Calculated properties

Q: What does DFT-HSE06 give for the neutral V_I defect in HPbOI (No. 12) (simulation box of 32 atoms)?
A: The calculated largest energy gap near the Fermi level is 2.620 eV and the calculated HOMO-LUMO gap is 0.000 eV.